Calculated properties

crystal & space group & case & theory & remark & result \\
\hline
AgF2H & R-3m & neutral Ag vacancy, 32-atom cell & r²SCAN & doubtful: the moment doesn't fit the electron count, so bands are partly filled on this k-mesh & net spin moment of the cell 0.864 μB; largest spin moment on one atom 0.214 μB \\
copper molybdate-III & #2 & As-on-O substitution (AsO) (next to 1 Mo), on 1 of 16 sublattice sites & TASK & not the ground state & net spin moment of the cell 1 μB; largest spin moment on one atom 0.292 μB \\
Cl6 Mg1 Mn2 & #12 & neutral Cl vacancy (VCl) (next to 3 Mn), 36-atom supercell & r²SCAN+rVV10 & not the ground state & net spin moment of the cell 39 μB; largest spin moment on one atom 4.569 μB \\
MgS$_2$O$_7$ (magnesium pyrosulfate) & #2 & Au-on-Mg substitution (AuMg) (site 1 of 2), on 1 of 4 sublattice sites & PBEsol & - & net spin moment of the cell 1 μB; largest spin moment on one atom 0.555 μB \\
Al3 As8 In5 & #160 & Si-on-Al substitution (SiAl) (site 1 of 3), on 1 of 9 sublattice sites & LDA & doubtful & net spin moment of the cell 0.250 μB; largest spin moment on one atom 0.060 μB \\
Pb4SSe2Te & P2/m & neutral Pb-on-Te antisite, 32-atom cell & r²SCAN+rVV10 & doubtful: the moment doesn't fit the electron count, so bands are partly filled on this k-mesh & net spin moment of the cell 1.662 μB; largest spin moment on one atom 0.419 μB \\
Sr2ZrTiO6 & I4/m & neutral O vacancy (4-fold site), 30-atom cell & r²SCAN & doubtful: the moment doesn't fit the electron count, so bands are partly filled on this k-mesh & net spin moment of the cell 1.007 μB; largest spin moment on one atom 0.138 μB \\
Cl5 Fe1 Tl3 & #69 & Cd-on-Tl substitution (CdTl) (9-fold site), on 1 of 12 sublattice sites & HLE17 & - & net spin moment of the cell 15 μB; largest spin moment on one atom 3.367 μB \\
Al1 Ga1 Mn1 & #131 & neutral Mn on the Al site (MnAl), 24-atom supercell & r²SCAN & doubtful: two programs disagree under PBEsol & net spin moment of the cell 20.05 μB \\
At2 Mn1 & #12 & neutral Cu interstitial defect (Cu$_\text{i}$), 36-atom supercell & r²SCAN & doubtful & net spin moment of the cell 0.000 μB; largest spin moment on one atom 4.623 μB \\
fergusonite lutetium tantalate & #15 & P-on-O substitution (PO) (3-fold site), on 1 of 16 sublattice sites & r²SCAN-L & - & net spin moment of the cell 1 μB; largest spin moment on one atom 0.317 μB \\
Al1 In1 P1 Sb1 & #1 & neutral In vacancy (VIn) (site 2 of 4), 32-atom supercell & rVV10 & doubtful: the moment doesn't fit the electron count, so bands are partly filled on this k-mesh & net spin moment of the cell 1.881 μB; largest spin moment on one atom 0.218 μB \\